Formula, Space group, Case, Method, Remark, Result
Hf2FeCo2, "Immm, #71", -, r2SCAN+SOC, -, orbital moment μ_L of Hf for b-axis magnetisation 0.002 μB; orbital magnetic moment of hafnium with spins along c -0.019 μB
V9Mo2, "C2/m, #12", -, r2SCAN, -, 15 component of the elastic stiffness tensor in Voigt notation 20.4 GPa; 25 component of the elastic stiffness tensor in Voigt notation -30.4 GPa
CaIrPdGe2, "I-4m2, #119", 193Ir Mössbauer spectrum, r2SCAN, -, Ir quadrupole splitting -1.46 mm/s; V_zz at the Ir nucleus -9.47 ×10²¹ V/m²; iridium electric field gradient (EFG) asymmetry parameter 0.00
wadeite (K2ZrSi3O9), -, electrons, HSE06+SOC, -, maximum power factor per unit relaxation time (PF/τ) at 300 K 3.8 ×10¹⁰ W/(m K² s)
sillenite-type Bi12GeO20, -, "lead substitutional on bismuth, in the growth that favours it most", r2SCAN with HSE06 band edges, further charges may be stable, defect formation energy with E_F halfway between the VBM and CBM 0.23 eV
MnAsF2, "P21/m, #11", -, r2SCAN+U+rVV10, -, ⟨q_Bader⟩(Mn) 1.64 e; ⟨q_Bader⟩(As) 0.04 e; ⟨q_Bader⟩(F) -0.84 e
Al5P3Se3, Pmm2, -, HSE06+SOC, -, undoped thermopower at 900 K with ∇T along a 39 uV/K
TeSe3O, "P1, #1", -, HSE06+SOC, -, "S (undoped, second-best conducting axis, 900 K) -44 uV/K; undoped Seebeck coefficient along the third-best conducting direction at 900 K 43 uV/K"
alpha-strontium cyanamide, -, at 300 K, r2SCAN, -, median speed of heat-carrying phonons along the lowest-κ direction 1.5 km/s; median lifetime of heat-carrying phonons along the direction of lowest thermal conductivity 13 ps
La2Y3N4, "C2/m, #12", -, r2SCAN, -, magnetization M 0.00 μ_B/atom
Bi2O2Se (103) [I4/mmm]/SrTiO3 (110) [Pm-3m] heterostructure, -, -, r2SCAN+rVV10 with HSE06 band edges, -, electron barrier from SrTiO3 into Bi2O2Se -0.80 eV
SnS (100) [Pnma]/ZnTe (110) [F-43m] heterostructure, -, -, r2SCAN+rVV10 with HSE06 band edges, this method missed its lab check, electron barrier from ZnTe into SnS -0.32 eV
Si0.75Ge0.15625Sn0.09375/Ge on Si0.34375Ge0.65625(001), -, -, HSE06+SOC, the electron barrier from the first layer into the second missed its lab check, electron barrier from Si0.75Ge0.15625Sn0.09375 into Ge 0.315 eV
CaRhIn4, "Pmma, #51", -, r2SCAN+SOC, "The undoped crystal's own electrons and holes change the coefficient by 10 μV/K or more up to 10²⁰ per cm³ at 300 K, up to 10²¹ at 600 K and up to 10²¹ at 900 K, and the second set's often at heavier doping and lower temperature too. Those values hang on the overlap, and on giving electrons and holes the same relaxation time. HSE06 gives these bands no gap", "S (undoped, τ ∝ 1/DOS, 300 K) -8 uV/K; S (undoped, τ ∝ 1/DOS, 600 K) -15 uV/K"
amorphous Fe73B13Si7Zr7, -, -, r2SCAN, a learned potential made the glass; the density missed its lab check, elastic modulus 138.618 GPa; mean coordination by solid-angle shells 12.180; mean bond length by solid-angle shells 2.558 Å
WMoSe3S, P-6m2, holes, HSE06+SOC, -, maximum power factor per unit relaxation time (PF/τ) at 300 K 3.1 ×10¹⁰ W/(m K² s); maximum power factor per unit relaxation time (PF/τ) at 600 K 11 ×10¹⁰ W/(m K² s); maximum power factor per unit relaxation time (PF/τ) at 900 K 23 ×10¹⁰ W/(m K² s)
Ti2Co3Ni, "R-3m, #166", -, r2SCAN, -, spin stiffness D 947 meV Å²; micromagnetic exchange constant 14 pJ/m
C15H15N3O2S, "P-1, #2", -, r2SCAN+rVV10 shifted to the HSE06 gap, -, Abbe no. 9.0
ordered In0.875Al0.125As, "F-43m, #216", indium self-interstitial, r2SCAN+rVV10 with HSE06 band edges, further charges may be stable, number of unpaired electrons in the +3 charge state 0.00; number of unpaired electrons in the +2 charge state 1; number of unpaired electrons in the +1 charge state 0.00
Pnnm Zr2Se(100) on P43212 SiO2(001), -, -, r2SCAN+rVV10 with HSE06 band edges, this method failed a lab check: a barrier's change between two metals on one substrate, φ_Bn 2.93 eV; φ_Bp 4.66 eV
La2Pd2AsPO2, "P4mm, #99", -, r2SCAN, -, rms displacement of La along c at 298 K 0.081 angstrom; rms vibrational amplitude of lanthanum in a direction perpendicular to c at 298 K 0.075 angstrom; rms displacement of Pd along c at 298 K 0.115 angstrom; rms vibrational amplitude of palladium in a direction perpendicular to c at 298 K 0.092 angstrom; rms displacement of As along c at 298 K 0.101 angstrom; rms vibrational amplitude of arsenic in a direction perpendicular to c at 298 K 0.090 angstrom
La3GaO6, Cmc21, "interstitial O, in the growth that favours it most", r2SCAN with HSE06 band edges, -, formation energy at the VBM for charge state +2 0.21 eV
RbIrCdIn2, "P4/mmm, #123", -, r2SCAN, -, modulus of the iridium nuclear quadrupole coupling e²Qq/h 10.5 MHz; Ir NQR frequency ν_NQR (highest line) 5.23 MHz
Sr4MnTi3O12, "Im-3m, #229", -, r2SCAN+SOC, -, Mn orbital moment for magnetization along [011] -0.015 μB; local orbital moment on Mn for spin quantisation along the a axis -0.015 μB